Crystal, Case, Theory, Remark, Molecular adsorption energy (negative if bound) [eV]
amorphous SiO2 with 4.1 OH per nm², "tricarbonyl(cycloheptatriene)molybdenum adsorbed on a full inhibitor layer of trimethoxy(propyl)silane (bound by Si(nPr)(OMe)3 + H* → SiC5H13O2* + CH4O; 2.8 per nm²), less one molecule per cell,, 1.45 nm² cell", ωB97M-V//r2SCAN+rVV10, not checked against measurements; one patch of a glass that a learned potential made; the slab has a lower form, -1.03